Simulation summary

Q: What does MACE-MPA-0 (machine-learned potential) give for YIn2GaO6 [R3]?
A: The shear modulus (Hill average) is 58.06 GPa, the Young's modulus (Hill average) is 153.8 GPa, the elastic constant C11 is 256.9 GPa, the elastic constant C12 is 135.2 GPa, the elastic constant C13 is 90.35 GPa and the elastic constant C33 is 195.0 GPa.

Task: estimate the PET-MAD-S 1.6 (machine-learned potential) result for LaSc₂S₄I [#123] (with the lattice vectors of LaSc₂S₄Br).
Answer: shear modulus (Hill average) 8.75 GPa, Young's modulus (Hill average) 25.01 GPa, elastic constant C11 92.12 GPa, elastic constant C12 61.77 GPa, elastic constant C13 37.02 GPa and elastic constant C33 77.75 GPa